formula; space group; system; theory; remark; result
a-In–Ga–Zn–O with cation ratio In:Ga:Zn = 1:3:2; -; "O atom (bonded to 3 Ga and 1 Zn; 3.20 Å from the defect) at an O vacancy (charge 0; the missing O was bonded to 1 Ga and 3 Zn; nearest metals Zn at 1.4 Å, Ga at 1.6 Å, Zn at 2.0 Å, Zn at 2.0 Å and Ga at 3.1 Å)"; LAK on r2SCAN geometries; "such values missed their lab check; a learned potential made the glass"; quadrupole coupling C_Q of ¹⁷O -2.24 MHz
sixfold-coordinated site on GaF3(01-12); -; reaction Ga(CH3)2* + F* + Al(CH3)3(g) → Ga(CH3)3* + AlF(CH3)2(g) at a top Ga atom (originally bonded to 6 F), surface unit cell of 2.01 nm²; r2SCAN+rVV10; "not checked against measurements; a state may be metastable"; reaction energy of the ligand's uptake -0.41 eV
rhombohedral aluminium fluoride; -; point defect N_F; G0W0 from r2SCAN + r2SCAN relaxation energies; "an unsure finite-size correction; the host's gap may be too narrow; not converged with the cell's size; not checked against measurements"; transition level above valence band (-1/-2) 11.82 eV
EtCOOH adsorbed on bare α-Al2O3(0001); -; undissociated, 0.73 molecules/nm²; rev-vdW-DF2//r2SCAN+rVV10; at best metastable, as a reacted form is lower in r2SCAN+rVV10; adsorption energy (negative if bound) -1.57 eV
BF3 on pristine TiN(111) with an outermost Ti layer; -; undissociated, 1.08 molecules/nm²; r2SCAN+rVV10; "this method missed its lab check; the slab's magnetism is unchecked; the slab's magnetism is probably much exaggerated"; adsorption energy (negative if bound) -1.81 eV
rock salt AlN; -; variable-cell relaxation to zero stress; r2SCAN+rVV10; -; "effective coordination number of Al 6.0; mean bond length of Al 2.017 Å; effective coordination number of N 6.0; mean bond length of N 2.017 Å"
SiHN(CH3)2(ads) → SiN(CH3)2(ads) + H(ads) on C54-TiSi2(131) (Si/Ti termination, a < b < c); -; -; harmonic transition-state theory on r2SCAN+rVV10//rev-vdW-DF2; the same calculation in rev-vdW-DF2 missed its lab check on barriers; "log10 of the forward rate constant in s⁻¹ (200 °C) 7.8; log10 of the forward rate constant in s⁻¹ (300 °C) 8.8; log10 of the forward rate constant in s⁻¹ (400 °C) 9.6; log10 of the backward rate constant in s⁻¹ (300 °C, per site at unit coverages) 9.1"
gaseous Ge(SiMe3)Cl3; -; name: trichloro(trimethylsilyl)germane; r2SCAN-D4//ωB97X-D3(BJ); not checked against measurements; "adiabatic ionization energy 8.88 eV; adiabatic electron affinity 1.31 eV; anion vertical detachment energy 2.99 eV"
CH3CH adsorbed on the (111) facet of CoSi2 with Si as the terminating layer; -; -; rev-vdW-DF2; -; "shortest bond from adsorbate C to surface Si 1.85 Å; shortest bond from adsorbate C to surface Co 2.11 Å; C-H bond length within the adsorbate 1.10 Å; C-C bond length within the adsorbate 1.51 Å"
gas-phase EI fragmentation pathway TiBr2 + e⁻ → TiBr + Br⁺ + 2e⁻; -; -; CCSD(T)//ωB97X-D3(BJ); not checked against measurements; thermochemical threshold energy at 0 K 16.17 eV
gas-phase ion-pair process e⁻ + InCl(OH)2 → InCl(OH)⁺ + OH⁻ + e⁻; -; -; B2GP-PLYP-D3(BJ)//ωB97X-D3(BJ); not checked against measurements; thermochemical threshold energy at 0 K 9.66 eV
clean silver (111) surface; -; ordered monolayer of the thiol C6H5F9S (R-SH → RS* + ½ H2, R = 1H,1H,2H,2H-perfluorohexyl), surface density 2.78 molecules per nm², 1 in each cell; optB88-vdW on rev-vdW-DF2 geometries; "this kind of calculation missed its lab check; without the metal adatoms that real thiolates bind; such changes were mostly too negative; noisy by about 0.05 eV"; change in work function on coating 0.37 eV
wurtzite BeO; P63mc; P on O's site, charge -1; r²SCAN; -; "on-site force constant of P (softest direction) 29.6 eV/Å²; on-site force constant of P (intermediate direction) 29.8 eV/Å²; on-site force constant of P (stiffest direction) 29.8 eV/Å²"
gaseous trimethoxoaluminium (Al(OMe)3); -; Al atom (bonded to 3 O), free molecule; HSE06 ΔSCF on r2SCAN+rVV10 geometries; "its lab check passed, but lacked some of these elements; its calibration, in a metal, may not carry over"; core-level Al 2p3/2 binding energy (from the vacuum level, calibrated to one measured line) 80.27 eV
amorphous InGaZnO4; -; Zn atom (bonded to 4 O at 1.91 to 2.05 Å), defect-free, quenched sample 6; r2SCAN with semicore states; "such values missed their lab check; a learned potential made the glass"; quadrupole coupling C_Q of ⁶⁷Zn 48.7 MHz
monoclinic hafnia; P21/c, No. 14; point defect Ru_Hf, charge +2, spin 1, about C1 symmetry, nucleus: O with 1 Ru at 2.02 Å and 3 Hf at 2.19 to 2.31 Å, 2.02 Å from the atom with the most spin; HSE06; -; net p spin on the atom (in its PAW sphere) 0.028 electrons
an O vacancy in amorphous In-Ga-Zn oxide (In:Ga:Zn = 1:3:6); -; 154-atom sample no. 1; r²SCAN; "a learned potential made the glass; not checked against measurements"; long-range migration barrier from the deepest site (charge +2) 1.58 eV
monoclinic CaPtSi; P21/c, No. 14; r2SCAN-optimized geometry with lattice parameters b < a < c; r2SCAN + SOC; -; product ρλ of resistivity and mean free path (constant mean free path, from the conductivity's mean over directions) 39.2 ×10⁻¹⁶ Ω m²
gas-phase ion-pair process e⁻ + Fe(PF3)3 → Fe(PF3)2⁺ + PF3⁻ + e⁻; -; -; ωB97M-V//ωB97X-D3(BJ); not checked against measurements; thermochemical threshold energy at 0 K 7.97 eV
gaseous c-C4F6; -; name: hexafluorocyclobutene; binary-encounter-Bethe (BEB) theory on Hartree-Fock orbitals with an ωB97M-V threshold; -; peak total electron-impact ionization cross section 10.7 Å²
amorphous In-Ga-Zn oxide (In:Ga:Zn = 4:1:1); -; "interstitial H (charge 0; as H on metal; nearest metals Zn at 1.7 Å, In at 2.5 Å, In at 2.7 Å, Zn at 2.9 Å and In at 3.1 Å)"; r²SCAN; "not checked against measurements; a learned potential made the glass; the structure isn't a minimum in HSE06; this form is never the stable one in HSE06"; "standard deviation of the whole ESR pattern from In, Ga and H hyperfine splittings 21.2 mT; standard deviation of the whole ESR pattern from In, Ga and H hyperfine splittings (without the nucleus that adds most) 13.6 mT; participation ratio of the spin (as a share of a cell of about 170 atoms) 0.030"
PtS2 on GaS (antiparallel heterobilayer, AbbA BaC stacking); -; sites labeled bottom to top, uppercase for anions and lowercase for cations, strained to the same lattice parameter; optB86b-vdW; not checked against measurements; "electrostatic potential step (vacuum above minus below) -107.4 mV; interlayer shear mode of rigid layers 15.2 cm-1; interlayer breathing mode of rigid layers 30.4 cm-1"
single Ir atom on freestanding 1H-WSe2 monolayer with one Se vacancy in the top Se layer; -; at its adsorption site for approach from above, sheet supercell of 80 atoms; r2SCAN+rVV10; -; "highest filled level relative to the vacuum (on the atom's side) -4.98 eV; lowest empty level relative to the vacuum (on the atom's side) -4.56 eV"
antiparallel bilayer of SnSe2 on HfSe2 in AbC CbA stacking; -; sites labeled bottom to top, uppercase for anions and lowercase for cations, strained to the same lattice parameter; rev-vdW-DF2; not checked against measurements; electrostatic potential step (vacuum above minus below) 30.2 mV